Computed values

[SCAN+rVV10] Rh₂In₃, (0001)-oriented film, thickness ≈ 11 Å, Ga substituted for the outermost In: calculated band gap = 0.00 eV
[HSE06] Ba4Ca4ZnCd3 (space group Cm): calculated band gap = 0.00 eV
[HSE12s] TaVB₄(11-20) surface (space group No. 191), 7.6 Å thin film: calculated band gap = 0.00 eV
[PBEsol] CaP4 (space group P21/c), (010) surface, 10.3 Å film: calculated band gap = 0.85 eV
[WC] Cs2SnHg2Te4 (space group C2/m): calculated band gap = 0.31 eV
[HSE06] AlGaP₂S₆Se₂ (space group No. 1): calculated band gap = 3.12 eV
[HSE06] Fe4Rh5Zn (space group P4/mmm), (101) surface, 11.6 Å film: calculated band gap = 0.00 eV
[HSEsol+SOC] CsPtF₆(11-20) surface (space group No. 166), 12.0 Å thin film: calculated band gap = 0.00 eV
[r2SCAN] TiPt₂Zn₂(0 0 1) surface (space group No. 12), 13.3 Å thin film: calculated band gap = 0.00 eV
[HSEsol] Zr₄CN₃ (space group No. 123): calculated band gap = 0.00 eV
[HSE06] Ni₆SbTe₂(1 0 0) surface (space group No. 107), 5.6 Å thin film: calculated band gap = 0.00 eV
[HSE06] Ba₂AuCu, (11-20)-oriented film, thickness ≈ 9 Å: calculated band gap = 0.00 eV
[PBEsol] Sc₂Fe₃Cu(10-10) surface (space group No. 194), 8.3 Å thin film: calculated band gap = 0.00 eV
[HSE06] TiIr4Al5 (space group P4/mmm): calculated band gap = 0.00 eV
[HSE06] ordered In₀.₅Ga₀.₅Te (space group No. 140): calculated band gap = 0.00 eV
[HSE06] LaRuSn, (001)-oriented film, about 10 Å thick, orientation given in the ordered crystal's axes, with lutetium in place of the outermost lanthanum: calculated band gap = 0.00 eV
[HISS] ruthenium monohydride(1 1 0) surface (space group No. 225), 7.0 Å thin film: calculated band gap = 0.00 eV
[HISS] K₂Li₂ThS₄ (space group No. 12): calculated band gap = 3.88 eV
[M11] Cs₂RbNa₁₅As₆ (space group No. 157): calculated band gap = 4.38 eV
[HSE06] NbMoN (space group P4/nmm), (100) surface, 9.2 Å film: calculated band gap = 0.00 eV
[r2SCAN+rVV10] NbWS₄ (space group No. 8), 2D sheet, 1-layer-thick film: calculated band gap = 0.00 eV
[HSEsol+SOC] SrLaAgIn(1 1 0) surface (space group No. 216), 8.2 Å thin film: calculated band gap = 0.00 eV
[AM05] CdHg2Zn2Te5 (space group C2), (100) surface, 20.0 Å film: calculated band gap = 0.70 eV
[HSE06+D3(BJ)] ZrSnTe₄ (space group No. 36), 2D sheet, 1-layer-thick film: calculated band gap = 1.24 eV
[HSE06@PBE] CdMg₄ZnO₆ (space group No. 8): calculated band gap = 3.41 eV
[r2SCAN] LiCaSb (space group Pnma), (001) surface, 4.1 Å film: calculated band gap = 1.55 eV
[HSE06] SrPt₂In₃(1 1 0) surface (space group No. 63), 6.7 Å thin film: calculated band gap = 0.00 eV
[AM05] TaNb₂Ru₃GeSi₂ (space group No. 38): calculated band gap = 0.00 eV
[r2SCAN] Pd₂Cu (space group No. 139): calculated band gap = 0.00 eV
[optB86b-vdW] AlGaS2Se (space group Cm): calculated band gap = 1.01 eV
[HSE06] Hf6Al2N (space group Fm-3m), (111) surface, 10.0 Å film: calculated band gap = 0.00 eV
[HSE06] ErAgTe2 (space group P-421m) (remark: doubtful): calculated band gap = 1.49 eV